Calculated properties

Compound & Space group & Case & Method & Remark & Result \\
\hline
NiSi₂P₃ & Imm2, #44 & - & DFT-r2SCAN & - & formation energy -0.32 eV/atom \\
Gd₂NBr₂ & P3̄m1, #164 & - & r2SCAN+rVV10 & the magnetic order is undecided & largest atomic moment 7.03 μB; magnetisation 0.00 T; size of the spin polarisation at Fermi level 0.00 %; lead of parallel spins over the best other order -3 meV per magnetic atom \\
Sr2V3O9 & Cc & - & r2SCAN+U & - & free energy of adsorbed OH 0.07 eV; overpotential of oxygen evolution 1.60 V; distance from 1.6 eV of the free energy of the step from OH to O 0.84 eV \\
MgCd₃Te₄ & Amm2, #38 & Sn_Te & the study of a defect (r2SCAN+rVV10, along one configuration coordinate) & - & width of the defect's emission band at half its height, at 300 K 0.30 eV; defect's Huang-Rhys factor 26.4 \\
Sc3AlN2 & P63/mmc & (10-10) surface & r2SCAN+rVV10 & - & surface energy 1.58 J/m2 \\
Fe2GaSi & P4/mmm & - & DFT-r2SCAN & - & density 8.00 g/cm³; energy above competing phases 141 meV/atom; cohesive energy 4.27 eV/atom; states at Fermi level 0.71 per eV per atom \\
Cd₂SnSiP₄ & I4̄, #82 & Mn_Si & the study of a defect (r2SCAN, along one configuration coordinate) & - & width of the defect's emission band at half its height, at 300 K 0.23 eV; defect's Huang-Rhys factor 5.9 \\
Co2Al5 & P63/mmc & (11-20) surface, no spin & DFT-r2SCAN & - & work function 4.33 eV \\
PbIn₂S₄ & Pnma, #62 & - & DFT-r2SCAN & - & shear modulus 28 GPa; Young's modulus 74 GPa \\
Ti₂NbSi & P4₂/n, #86 & - & DFT-r2SCAN & the magnetic order is undecided & largest atomic moment 0.26 μB; magnetisation 0.00 T; size of the spin polarisation at Fermi level 0.00 %; lead of parallel spins over the best other order -1 meV per magnetic atom \\
CsPrHgSe₃ & Cmcm, #63 & - & r2SCAN+rVV10 & - & formation energy -1.46 eV/atom \\
IrGeAs & P21/c & - & DFT-r2SCAN & - & formation energy -0.41 eV/atom \\